We ran r2SCAN on tetragonal Ag₂CuAl (#99) and found that its volume is 15.1 Å³ per atom.
When BiMn2O6 (P-31m) is calculated with r²SCAN+U, the volume is 11.1 Å³ per atom.